Simulation summary

Crystal, Space group, System, Functional, Volume [Å³ per atom]
IrAgCu2Al4 intermetallic, P3m1, +0.8% [0001] uniaxial strain, GGA-PBEsol, 15.0
B19 MoPt, -, -1% [100] uniaxial strain, r²SCAN, 15.0